Formula	System	Theory	Remark	Result
clean Mo(110)	band of the antisymmetric C-H stretch of CH3 bonded to Si (2 modes per cell) at the reacting site before the step Cl* + SiMe3* → SiMe3Cl (earlier: SiMe3Cl dissociates at its bond to Cl), slab model with a cell area of 1.1 nm²	PBEsol	not checked against measurements	surface-normal component of the infrared intensity per cell 2.2 km/mol
hydroxylated alpha-Al2O3 (0001) carrying 15.3 × 10¹⁴ bridging OH/cm²	band of the O-H stretch of hydrogen-bonded OH bonded to Hf (one mode per cell) at the reacting site after the step O-H* + O-Hf(OH)3* → (O)2Hf(OH)2* + H2O (earlier: HfCl4 binds at O-H and loses Cl as HCl, then H2O replaces the grafted group's Cl with OH, releasing HCl (three times)), slab model with a cell area of 1.4 nm²	r²SCAN+rVV10	not checked against measurements; the product may have lower forms	surface-normal component of the infrared intensity per cell 17 km/mol
hydroxylated monoclinic HfO2(001) slab carrying 7.6 bridging OH groups per square nanometer	band of the antisymmetric Hf-O stretch of O bonded to three Hf (the 3rd highest in wavenumber of 3 such; one mode per cell) at the reacting site before the step O-H* + (O)2HfCl2* → (O)3HfCl* + HCl (earlier: HfCl4 binds at O-H and loses Cl as HCl, then the grafted group loses Cl as HCl to another O-H; one surface proton had also moved), slab model with a cell area of 1.1 nm²	r²SCAN+rVV10	not checked against measurements; less sure, as it couples to atoms that were held	surface-normal component of the infrared intensity per cell 1.2 km/mol
hydroxylated (101) face of α-cristobalite SiO2 with 4.9 OH nm⁻² present as single silanols	band of the skeletal bend at CH bonded to two C and Hf (the 2nd highest in wavenumber of 3 such; one mode per cell) at the reacting site after the step O-H* + Hf(MeCp)2Me(OMe) → O-Hf(MeCp)Me(OMe)* + MeCpH, slab model with a cell area of 1.6 nm²	r²SCAN+rVV10	not checked against measurements; the product may have lower forms	surface-normal component of the infrared intensity per cell 0.2 km/mol
β-Si3N4(0001) surface terminated with 6.0 NH2 and 6.0 NH per nm²	band of the symmetric N-H stretch of weakly hydrogen-bonded NH2 bonded to Si (2 modes per cell) at the reacting site after the step N-H* + SiPh(OMe)3 → N-SiPh(OMe)2* + MeOH, slab model with a cell area of 1.5 nm²	PBEsol	not checked against measurements; the product may have lower forms; rough, from few k-points	IR band intensity per simulation cell (sum over both field directions parallel to the surface) 120 km/mol
a-InGaZnO4 (6.9 OH/nm²)	band of the symmetric Si-Cl stretch of Cl bonded to Si (mixed with the Si-Si stretch of Si bonded to three Cl and Si; the highest in wavenumber of 3 such; one mode per cell) at the reacting site before the step O-H* + O-Si(SiCl3)Cl2* → (O)2Si(SiCl3)Cl* + HCl (earlier: Si2Cl6 binds at O-H and loses Cl as HCl; SiCl3 = trichlorosilyl), slab model with a cell area of 1.2 nm²	PBEsol	not checked against measurements; one small patch, and a learned potential made the glass	surface-normal component of the infrared intensity per cell 1.5 km/mol
adsorbate-free Ge(100) with tilted dimers in a p(2×2) arrangement	band of the symmetric C-H stretch of CH2 bonded to C and N (the higher in wavenumber of 2 such; 2 modes per cell) at the reacting site after the step Hf(NEtMe)4 → Hf(NEtMe)3* + NEtMe*, slab model with a cell area of 1.3 nm²	rev-vdW-DF2	not checked against measurements; the product may have lower forms	surface-normal component of the infrared intensity per cell 16 km/mol
H-terminated Si(110) (apart from the reaction site)	band of the Si-H stretch of SiH bonded to three Si (2 modes per cell) at the reacting site after the step SiH2Cl2(g) → SiH2Cl* + Cl* (at two bonded surface atoms (bare Si and bare Ge)), slab model with a cell area of 1.3 nm²	rev-vdW-DF2	not checked against measurements; the product may have lower forms	surface-normal component of the infrared intensity per cell 9.9 km/mol
clean Ru(0001)	band of the symmetric Ru-C stretch of CH2 bonded to C and three Ru (mixed with the skeletal bend at Ru bonded to C and 9 Ru; 2 modes per cell) at the reacting site after the step ZnEt* → Zn* + Et* (earlier: ZnEt2 dissociates at its bond to Et), slab model with a cell area of 1.0 nm²	r²SCAN+rVV10	not checked against measurements; the product may have lower forms	surface-normal component of the infrared intensity per cell 0.4 km/mol
clean GaAs(110)	band of the Mo-Cl stretch of Cl bonded to Mo (one mode per cell) at the reacting site after the step MoO2Cl2 → MoO2Cl* + Cl*, slab model with a cell area of 1.4 nm²	PBEsol	not checked against measurements; the product may have lower forms	surface-normal component of the infrared intensity per cell 38 km/mol
clean Ir(111)	band of the antisymmetric C-H stretch of CH3 bonded to C (mixed with the symmetric C-H stretch of CH2 bonded to C and Ir; 2 modes per cell) at the reacting site before the step Et* + H* → C2H6 (earlier: C2H6 dissociates at a bond to H), slab model with a cell area of 1.0 nm²	PBEsol	not checked against measurements	surface-normal component of the infrared intensity per cell 6.8 km/mol
clean Rh(111)	band of the bend of NH bonded to N and two Rh (the higher in wavenumber of 2 such; one mode per cell) at the reacting site after the step N2H4 → NHNH2* + H* (N2H4 dissociates at a bond to H), slab model with a cell area of 1.0 nm²	r²SCAN+rVV10	not checked against measurements; the product may have lower forms	surface-normal component of the infrared intensity per cell 0.0 km/mol
clean AlN(10-10)	band of the Si-N stretch of N bonded to three Al and Si (mixed with the symmetric Al-N stretch of N bonded to three Al and Si; skeletal bend at Al bonded to four N; one mode per cell) at the reacting site after the step SiMe3(NMe2) → SiMe3* + NMe2*, slab model with a cell area of 0.9 nm²	r²SCAN+rVV10	not checked against measurements; the product may have lower forms	surface-normal component of the infrared intensity per cell 51 km/mol